First-principles data

| crystal | symmetry | method | result |
|---|---|---|---|
| C$_{10}$H$_{9}$N$_{3}$O$_{2}$ | P2$_{1}$ | r2SCAN+rVV10 shifted to the HSE06 gap | optical absorption edge at 1 μm⁻¹ (direct transitions only) 4.68 eV; computed onset–gap separation (E$_{onset}$ − E$_{gap}$) 0.00 eV; optical absorption edge at 10 μm⁻¹ (direct transitions only) 4.76 eV; α at 589 nm (direct transitions only) 0.00 per μm; η$_{max}$ of an ideal 0.5 μm thick solar cell (direct transitions only) 0.0 % |
| SrCaSn | P4/nmm | r²SCAN | E$_{form}$ -0.75 eV per atom |